{"formula": "amorphous Si3N4 with areal densities of 4.3 × 10¹⁴ NH2/cm² and 4.3 × 10¹⁴ NH/cm²", "case": "N atom (bonded to 2 C and Ti; one of 3 alike) of intact adsorbed Ti(NMe2)4, adsorbed at an areal density of 0.86/nm²", "xc": "r2SCAN ΔSCF on r2SCAN+rVV10 geometries", "remark": "its lab check passed, but had no case like this; one small patch, and a learned potential made the glass; the surface is metastable, as it has a lower form; partly dissociated, with a bond stretched by over 18%; a bond of the surface opens", "binding energy Eb of the nitrogen 1s level with respect to the vacuum level of the surface without adsorbates (calibrated to one measured line) [eV]": 402.38, "N 1s chemical shift referenced to the substrate's own N 1s line [eV]": 1.36, "initial-state component of the N 1s binding energy shift with respect to the substrate line [eV]": 1.38, "final-state component of the N 1s CLS (referenced to the substrate line) [eV]": -0.02}